First-principles data

Calculations on the reaction O-Mn(iPr-amd)* + H2 → O-MnH* + HiPr-amd (co-reactant's ligand exchange; following O-H* + Mn(iPr-amd)2 → O-Mn(iPr-amd)* + HiPr-amd; the grafted Mn is bonded to one O and one OH of the surface; iPr-amd = N,N'-diisopropylacetamidinato) on hydroxylated (101) surface of α-cristobalite SiO2, 4.9 OH nm⁻², all single silanols (1.63 nm² cell) with ωB97M-V//r²SCAN+rVV10 (remark: r2SCAN+rVV10 missed its lab check on barriers; a lower path may exist) yield an activation barrier from the adsorbed state of 1.20 eV, a ΔE‡ measured from the infinitely separated reactants of 1.09 eV, an Eb,rev referenced to the adsorbed products of 1.12 eV and an overall kinetic barrier for reaction and desorption (largest cumulative climb between any state and a later one) of 1.57 eV.
With r²SCAN+rVV10, we obtain for the band of the Hf-O stretch of OH bonded to two Hf (the lower in wavenumber of 2 such; one mode per cell) at the reacting site before the step O-HfCl3* + H2O → O-HfCl2(OH)* + HCl (earlier: HfCl4 binds at O-H and loses Cl as HCl) on hydroxylated monoclinic HfO2(-111), with 2.3 terminal OH and 2.3 bridging OH per nm² (1.3 nm² cell) a mean bond length ⟨r⟩ of the stretching bonds of 2.146 Å and a Cartesian interatomic force constant along the bond of 6.4 eV/Å².